DFT results

KLi2PS4 (I-42m), (100) surface, 16.3 Å film | PBEsol (remark: doubtful: it includes the strain energy of another functional's geometry) | surface energy γ: 0.35 J/m2
In3AgNi (No. 156), (11-20)-oriented surface, 9.3-Å-thick slab | PBE | surface energy γ: 0.57 J/m2
AlGaInP3 (No. 8), (010)-oriented surface, 3.9-Å-thick slab | PBEsol | surface energy γ: 0.68 J/m2
AlYO3 (No. 167), (11-20)-oriented surface, 10.6-Å-thick slab | r2SCAN | surface energy γ: 1.53 J/m2
Si2CGe (P3m1), (11-20) surface, 6.9 Å film | PW91 (remark: doubtful: it includes the strain energy of another functional's geometry) | surface energy γ: 0.30 J/m2
hcp Al (P63/mmc), (11-20) surface, 7.1 Å film | EAM (force field) | surface energy γ: 0.78 J/m2; vs measured: Al (fcc, Fm-3m): mean surface energy = 1.169 J/m² (polycrystal, ultrasonic measurement)
In2GaSb2As (Cm), (010) surface, 9.0 Å film | PBE | surface energy γ: 0.38 J/m2
Cu2Ni (No. 71), (100)-oriented surface, 3.7-Å-thick slab | PBEsol | surface energy γ: 2.18 J/m2
ordered Ga0.5Al0.5N (No. 156), (11-20)-oriented surface, 6.3-Å-thick slab | PBEsol | surface energy γ: 2.10 J/m2
BiMn (No. 194), (10-10)-oriented surface, 3.7-Å-thick slab | MACE-MPA-0 (machine-learned potential) | surface energy γ: 0.62 J/m2
NiCoRu (No. 156), (11-20)-oriented surface, 5.2-Å-thick slab | PBEsol (remark: doubtful: it includes the strain energy of another functional's geometry) | surface energy γ: 2.77 J/m2
beta-NaFeO2-type InLiSe2, (010)-oriented surface, 4.3-Å-thick slab | PBE | surface energy γ: 0.31 J/m2
ordered In0.5Ga0.5P0.5Sb0.5 (No. 156), (11-20)-oriented surface, 4.2-Å-thick slab | PET-OMAD-S (machine-learned potential) | surface energy γ: 0.33 J/m2
VMnP2 (No. 31), (100)-oriented surface, 9.2-Å-thick slab | PBE (remark: doubtful: it includes the strain energy of another functional's geometry) | surface energy γ: 2.00 J/m2
zinc blende InSb (No. 216), (110)-oriented surface, 11.7-Å-thick slab | SevenNet-0 (machine-learned potential) | surface energy γ: 0.32 J/m2
PtCu (P4mm), (110) surface, 5.8 Å film | LDA | surface energy γ: 2.38 J/m2
Ga2InP3 (No. 156), (11-20)-oriented surface, 5.9-Å-thick slab | PBEsol | surface energy γ: 0.80 J/m2
Rb2SiBrI5 (No. 107), (100)-oriented surface, 3.9-Å-thick slab | CHGNet 0.3.0 (machine-learned potential) | surface energy γ: 0.05 J/m2
MoCoSi (F-43m), (110) surface, 3.9 Å film | PET-OMat-S (machine-learned potential) | surface energy γ: 1.97 J/m2
Cd2SnF6 (No. 139), (100)-oriented surface, 4.0-Å-thick slab | SevenNet-l3i5 (machine-learned potential) | surface energy γ: 0.25 J/m2
CuPt-ordered Ga0.5Al0.5As (No. 160), (11-20)-oriented surface, 4.1-Å-thick slab | PBE | surface energy γ: 0.51 J/m2
In2PAs (R3m), (11-20) surface, 6.4 Å film | PBE+D3(BJ) (remark: doubtful: it includes the strain energy of another functional's geometry) | surface energy γ: 0.73 J/m2
WC-type MoC, (11-20)-oriented surface, 5.8-Å-thick slab | PBE | surface energy γ: 3.33 J/m2
NiCoAs2 (No. 58), (001)-oriented surface, 9.1-Å-thick slab | PBE | surface energy γ: 1.03 J/m2
anticotunnite Na2S, (001)-oriented surface, 4.2-Å-thick slab | PBE+D4 (remark: doubtful: it includes the strain energy of another functional's geometry) | surface energy γ: 0.36 J/m2
t-Te, (0001)-oriented surface, 4.0-Å-thick slab | r2SCAN | surface energy γ: 0.39 J/m2
4H-ZnSe, (10-10)-oriented surface, 6.9-Å-thick slab | r2SCAN | surface energy γ: 0.47 J/m2; vs measured: ZnSe (F-43m): surface energy = 0.6 J/m² ((110) face, fracture energy, fracture experiments)
chalcopyrite CuInSe2 (I-42d), (110) surface, 6.1 Å film | PBEsol | surface energy γ: 0.39 J/m2
LaCeO2Te (I4mm), (100) surface, 4.1 Å film | MACE-MPA-0 (machine-learned potential) | surface energy γ: 0.59 J/m2
FeNi2 (I4/mmm), (110) surface, 7.1 Å film | SevenNet-l3i5 (machine-learned potential) | surface energy γ: 2.03 J/m2
Ta2O5 (Cmmm), (010) surface, 19.7 Å film | PBEsol (remark: doubtful: it includes the strain energy of another functional's geometry) | surface energy γ: 0.79 J/m2
Cd3SeTe2 (No. 44), (010)-oriented surface, 20.2-Å-thick slab | SevenNet-l3i5 (machine-learned potential) | surface energy γ: 0.19 J/m2